Simulation summary

When YSc2N3 in Immm is calculated with r²SCAN, the average phonon frequency of the Y atoms is 209 cm⁻¹, the average phonon frequency of the Sc atoms is 257 cm⁻¹ and the average phonon frequency of the N atoms is 441 cm⁻¹. We ran r²SCAN on tetragonal CsZn4P3 in P4/mmm, No. 123 and found that its average phonon frequency of the Cs atoms is 57 cm⁻¹, its average phonon frequency of the Zn atoms is 125 cm⁻¹ and its average phonon frequency of the P atoms is 247 cm⁻¹.